With DD-RSH-CAM, we obtain for C in an interstitial position in α-Bi₂Se₃ a distance from the C atom to its nearest neighbour, Se (charge +4) of 1.84 Å, a distance from the C atom to its nearest neighbour, Se (charge +3) of 1.87 Å, a distance from the C atom to its nearest neighbour, Se (charge 0) of 1.81 Å and a distance from the C atom to its nearest neighbour, Se (charge -2) of 1.90 Å.